| Formula | Space group | Case | Functional | Result |
|---|---|---|---|---|
| Sn2C3Si3 | P3m1 | - | PBE | crystal density 4.619 g/cm^3; nearest-neighbor distance averaged over all atoms 1.982 angstrom; lattice parameter a 3.515 angstrom; lattice constant c 12.02 angstrom; average distance from the C site to its 4 nearest neighbors 2.056 angstrom |
| HfSn3Se8 | P-4m2, No. 115 | - | PBEsol | crystal density 6.295 g/cm^3; nearest-neighbor distance averaged over all atoms 2.632 angstrom; lattice parameter a 4.465 angstrom; lattice constant c 15.43 angstrom; average distance from the Se site to its 2 nearest neighbors 2.634 angstrom |
| Heusler FeCo2In | Fm-3m, No. 225 | +1.5% biaxial strain in the (001) plane | PBEsol | crystal density 9.316 g/cm^3; nearest-neighbor distance averaged over all atoms 2.557 angstrom; shortest In–X distance (X in the first shell) 2.557 angstrom; longest In bond length in the first coordination shell 2.557 angstrom; out-of-plane strain normal to (001) -1.905 % |
| TaGe | F-43m, No. 216 | - | PBEsol | crystal density 8.726 g/cm^3; nearest-neighbor distance averaged over all atoms 2.502 angstrom; lattice parameter a 5.779 angstrom; average distance from the Ta site to its 4 nearest neighbors 2.502 angstrom |